DFT results

formula  symmetry  case  theory  bond distance r_Nb–O (bond with the largest elongation, shear strain 21%) [Å]
lithium niobium oxide LiNbO3  R3c  structure type LiNbO3, shear plane (01-12), shear direction [0-111], other σij = 0  DFT (r2SCAN)  2.909